First-principles data

crystal & case & functional & remark & initial-state In 1s core-level binding energy shift relative to the In average in the defect-free film [eV] & initial-state chemical shift of the In 1s XPS binding energy from the same atom's defect-free value [eV] \\
\hline
InGaZnO4 (amorphous) & In atom (bonded to 6 O; 3.93 Å from the defect) at an O vacancy (charge 0; the missing O was bonded to 1 In and 3 Zn; nearest metals In at 1.5 Å, Zn at 2.0 Å, Zn at 2.1 Å, Zn at 2.2 Å and Ga at 3.9 Å) & r²SCAN & not checked against measurements; a learned potential made the glass; with the core hole its sign may differ & 0.42 & 0.00 \\